ZnSbAs (P3m1, trigonal), (0001) in-plane biaxial strain of -1.5% by HSE06 => density of states within about 0.2 eV of the Fermi level 0.301 states/eV per atom, mean Fermi velocity 10.30 10⁵ m/s
Hf4ZrMn5 (P4/mmm), no spin by r2SCAN => theoretical band gap 0.00 eV
SrNbPO2 (P4/mmm) by SevenNet-l3i5 (machine-learned potential) => formation energy -1.93 eV/atom
YCrNi<sub>6</sub> (P4/mmm, tetragonal) by LDA => longitudinal speed of sound in a polycrystal 5.858 km/s, transverse speed of sound in a polycrystal 3.064 km/s, elastic Debye temperature 449.7 K
BaCaTi<sub>2</sub>O<sub>6</sub> (Amm2, orthorhombic), (010) in-plane biaxial strain of +1.5% by PBEsol => volume 12.3 Å³/atom
In3Al4As4Bi3 (R3m) by SevenNet-0 (machine-learned potential) => elastic constant C44 12.44 GPa, Poisson's ratio (Hill average) 0.352, longitudinal speed of sound in a polycrystal 3.336 km/s, transverse speed of sound in a polycrystal 1.593 km/s, elastic Debye temperature 171.5 K
C16H6F4N2O2 (P21/c), at 2 GPa by HISS => theoretical smallest direct gap 1.909 eV
BaAlO<sub>3</sub> (Pm-3m, cubic) by PBEsol => bulk modulus 151 GPa
Mg3CoO6 (R-3) by r2SCAN (remark: doubtful: the cells may be in different spin or electronic states, so their differences needn't come from the stated change) => density of states within about 0.4 eV of the Fermi level 0.483 states/eV per atom
Ti<sub>6</sub>Sb<sub>2</sub>O (C2/m, monoclinic) by SevenNet-0 (machine-learned potential) => shear modulus (Hill average) 33.00 GPa, Young's modulus (Hill average) 91.26 GPa, Poisson's ratio (Hill average) 0.383, longitudinal speed of sound in a polycrystal 5.383 km/s, transverse speed of sound in a polycrystal 2.346 km/s, elastic Debye temperature 307.8 K
La<sub>4</sub>AgZn<sub>2</sub>Al (C2/m, monoclinic), R-3m site ordering by HSE12s => theoretical band gap 0.00 eV
Fe<sub>5</sub>GaAl<sub>2</sub> (P4/mmm, tetragonal) by PBEsol => lattice constant a 5.638 Å, lattice constant c 5.641 Å, density 7.464 g/cm³, mean distance to the nearest neighbour 2.440 Å
h-BN (P63/mmc), -1.5% biaxial strain in the (0001) plane by rev-vdW-DF2 => energy relative to the unstrained cell 14.39 meV/atom, mean in-plane stress, positive in tension -17.50 GPa
Ge<sub>2</sub>SbTe<sub>2</sub>Se (Pm, monoclinic) by r2SCAN+rVV10 => theoretical band gap 0.00 eV
Hf3Ti2Se9Te (P3m1), at 1.5 GPa by LDA => density of states within about 0.4 eV of the Fermi level 0.295 states/eV per atom
Fe<sub>5</sub>In (Cmmm, orthorhombic) by PBEsol => magnetic moment 1.94 μB/atom
Cs<sub>2</sub>LiFeCl<sub>6</sub> (Fm-3m, cubic) by LDA (remark: not the ground state) => magnetic moment 0.50 μB/atom
Ga<sub>2</sub>AlAs<sub>2</sub>Sb (P3m1, trigonal) by PBEsol => formation energy -0.23 eV/atom
CaIrO3-type MgSiO<sub>3</sub>, -3% equibiaxial strain in (001), other strain components zero by HSE06 => theoretical band gap 7.93 eV [expt.: unstrained MgSiO3 (enstatite, Pbca): band gap = 8.8 eV (300 K, normal-incidence specular reflectance)]
MgTiO<sub>3</sub> (R-3, rhombohedral), ordering with R-3 symmetry, 62% of pairs unlike by r2SCAN => energy relative to the R-3 order with 25% unlike pairs 86.39 meV/atom
LaRh<sub>2</sub>O<sub>6</sub> (P-31m, trigonal), (10-10) in-plane biaxial strain of +2.4% by PBEsol => density of states within about 0.2 eV of the Fermi level 0.535 states/eV per atom, spin polarisation near the Fermi level -5.24 %, largest spin moment on one atom 0.750 μB, energy relative to the unstrained cell 6.978 meV/atom, mean in-plane stress, positive in tension 3.820 GPa
GeSi<sub>5</sub> (C222, orthorhombic) by HSE06 => longest distance from Ge to its first shell of neighbours 2.393 Å
Ta<sub>2</sub>Cr<sub>3</sub>Fe (R-3m, rhombohedral) by r2SCAN => magnetic moment 0.56 μB/atom
Al<sub>7</sub>N<sub>2</sub>P<sub>5</sub> (I-4m2, tetragonal) by HSE06 => theoretical smallest direct gap 1.774 eV, median energy of the optical transitions 6.080 eV